crystal; system; method; remark; result
adsorbed cyclo-CH₂CH₂CHCHCH₂CHCHCH on the (211) surface of rhodium; -; RPBE//rev-vdW-DF2; the same calculation in rev-vdW-DF2 missed its lab check; formation energy (against CH4(g) and H2(g)) 8.63 eV
Mo(110) with adsorbed AlO; -; RPBE//rev-vdW-DF2; the same calculation in rev-vdW-DF2 missed its lab check; formation energy (against Al(s), H2O(g) and H2(g)) -1.41 eV
F on O's site in amorphous InGaZnO4 of low density (4.75 g/cm³); at an O site originally bonded to Ga at 1.82 Å, In at 2.06 Å, In at 2.11 Å, Fermi level at the conduction band minimum, against ½F2 and ½O2; HISS; "a learned potential made the glass; not checked against measurements; one site in one model"; formation energy (charge +1) -0.25 eV
CHOH adsorbed on the Si-terminated C54 TiSi₂(111) surface; -; r2SCAN+rVV10//rev-vdW-DF2; the same calculation in rev-vdW-DF2 missed its lab check; formation energy (against CH4(g), H2O(g) and H2(g)) 2.02 eV
F_i defect in amorphous In-Ga-Zn oxide, cation ratio In:Ga:Zn = 4:1:1; site of a threefold-coordinated fluoride anion at charge -1, F–In distances of 2.08, 2.15 and 2.26 Å, Fermi energy at the conduction band edge, with respect to ½F₂; HSE06 (relaxed in HSE06); "a learned potential made the glass; not checked against measurements; one site in one model"; formation energy (charge -1) -2.73 eV
Ni(111) with adsorbed CH₃NHCCH₂; -; optB88-vdW//rev-vdW-DF2; the same calculation in rev-vdW-DF2 missed its lab check; formation energy (against CH4(g), NH3(g) and H2(g)) 2.61 eV
substitutional nitrogen impurity (N_O) in amorphous In-Ga-Zn-O of composition In:Ga:Zn = 5:1:6; O site, d(O–Zn) = 2.02, 2.03 Å and d(O–In) = 2.17, 2.19 Å in the defect-free cell, EF = E_CBM, chemical potentials from ½N₂ and ½O₂; HSE06; "a learned potential made the glass; not checked against measurements, and a related check on crystals missed; a single hole may be bound too weakly; one site in one model"; formation energy (charge 0) 4.71 eV
O vacancy near the amorphous HfO₂/amorphous InGa₃Zn₂O₈ interface; z = 0.2 Å into a-HfO₂ (z = 0 at interface 1), bonding neighbors: 2 Hf, 1 In, EF = 0 at the a-InGa₃Zn₂O₈ VBM, O₂ molecules as chemical potential reference; HISS; "one site in one model; includes a wider rearrangement of the stack; a lower structure may be missing; not checked against measurements"; formation energy (charge +2) -4.67 eV
Pt(CH₃)₂/PtSi(011), Si-terminated, axes b < a < c; -; optB88-vdW//rev-vdW-DF2; "the same calculation in rev-vdW-DF2 missed its lab check; a pose with a barely broken bond is lower; some starts fell apart, so it may be short-lived"; formation energy (against Pt(s), CH4(g) and H2(g)) 0.73 eV
BO adsorbed on the Si-terminated TaSi₂(10-12) surface; -; r2SCAN+rVV10//rev-vdW-DF2; the same calculation in rev-vdW-DF2 missed its lab check; formation energy (against BH3(g), H2O(g) and H2(g)) -1.82 eV
Ru(PF3) adsorbed on Ru(0001) precovered with 5.9 P per nm²; 1.02 nm² cell; RPBE//rev-vdW-DF2; "the same calculation in rev-vdW-DF2 missed its lab check on clean surfaces; the surface itself rearranges"; formation energy (against Ru(s), HF(g), PH3(g) and H2(g)) -2.03 eV
CHNH₂ adsorbed on the Al-terminated Al₃Ta(110) surface; -; r2SCAN+rVV10//rev-vdW-DF2; the same calculation in rev-vdW-DF2 missed its lab check; formation energy (against CH4(g), NH3(g) and H2(g)) 1.46 eV